Simulation summary

- a-Al2O3 with a surface OH coverage of 7.2 per nm², reaction O-H* + MoOCl4 → O-MoOCl3* + HCl at a full inhibitor layer of ethanol (bound by EtOH + OH* → C2H5O* + H2O; 5.4 per nm²), 1.11 nm² cell: r²SCAN+rVV10 (remark: not checked against measurements; one patch of a glass that a learned potential made; the separated products may be too high; the slab has a lower form) E(separated products) − E(separated reactants) -0.42 eV